Calculated properties

With DFT-HSE06, we obtain for the nitrogen-on-oxygen substitutional defect in amorphous indium-gallium-zinc oxide (In:Ga:Zn molar ratio of 2:1:1) (O site with initial bond lengths O–Ga = 1.86 and 1.88 Å, O–Zn = 2.10 Å, O–In = 2.14 Å) (remark: a learned potential made the glass; not checked against measurements, and a related check on crystals missed; a single hole may be bound too weakly; one site in one model) a transition level below conduction band (+1/0) of 0.42 eV, a transition level below conduction band (0/-1) of 1.48 eV, a transition level above valence band (+1/0) of 1.83 eV and a transition level above valence band (0/-1) of 0.76 eV.
Calculations on CH₃N(CH₂)CH₃ on the (111) surface of nickel with optB88-vdW//rev-vdW-DF2 (remark: the same calculation in rev-vdW-DF2 missed its lab check) yield a formation energy (against CH4(g), NH3(g) and H2(g)) of 2.00 eV.